Simulation summary

* a-InGaZnO4 with 6.9 OH/nm², reaction O-SnMe(NMe2)2* + H2O → O-SnMe(NMe2)(OH)* + HNMe2 (co-reactant's ligand exchange; following O-H* + SnMe(NMe2)3 → O-SnMe(NMe2)2* + HNMe2; the grafted Sn is bonded to two O of the surface), 1.16 nm² cell: r²SCAN+rVV10 (remark: one patch of a glass that a learned potential made) transition-state Bader charge of the reacting Sn atom 2.24 e, transition-state Bader charge of the reacting N atom -1.22 e, transition-state Bader charge of the reacting O atom -1.22 e, transition-state Bader charge of the reacting H atom 0.57 e
* SnF4(001), ligand transfer F* + SiCl4 → Cl* + SiFCl3, which hands Cl to a top Sn atom (originally bonded to 6 F), 1.65 nm² cell: r²SCAN+rVV10 transition-state Bader charge of the reacting Sn atom 2.78 e, transition-state Bader charge of the reacting F atom -0.80 e, transition-state Bader charge of the reacting Si atom 3.03 e, transition-state Bader charge of the reacting Cl atom -0.59 e
* α-cristobalite SiO2(101) slab terminated by 4.9 single Si–OH groups per nm² of surface, etch step (*O)2SnF2 + HF(g) + H2O(g) → (*O)SnF3···*OH + H2O(g) (HF adding across the Sn-O back bond, with H2O as the proton's relay; once the site has reacted with 1 HF; Sn in place of the reacting Si atom; the site also has a dative bond to *OH), 1.63 nm² cell: r²SCAN+rVV10 (remark: the saddle covers only a later part of the step; charges from the smooth valence density) transition-state Bader charge q of the reacting tin atom 2.70 e, transition-state Bader charge q of the reacting fluorine atom -0.73 e